Calculated properties

AlTi (Pmma); r²SCAN; resistivity times mean free path along worst axis 26.2 ×10⁻¹⁶ Ω m²
GeIn2Pd5 (Pbam); r²SCAN; resistivity times mean free path along worst axis 20.0 ×10⁻¹⁶ Ω m²
Rh5W4Zn (P4/mmm); r²SCAN; resistivity times mean free path along worst axis 14.8 ×10⁻¹⁶ Ω m²
Hf2Co3 (Cmce); r²SCAN; resistivity times mean free path along worst axis 30.2 ×10⁻¹⁶ Ω m²
Dy5S7 (C2/m); r²SCAN; resistivity times mean free path along worst axis 289 ×10⁻¹⁶ Ω m²
Hf6NiP2 (P-62m); r²SCAN; resistivity times mean free path along worst axis 42.5 ×10⁻¹⁶ Ω m²
Cu6PdZn (P-6m2); r²SCAN; resistivity times mean free path along worst axis 10.7 ×10⁻¹⁶ Ω m²
Al3Fe2 (I4/mmm); r²SCAN; resistivity times mean free path along worst axis 43.9 ×10⁻¹⁶ Ω m²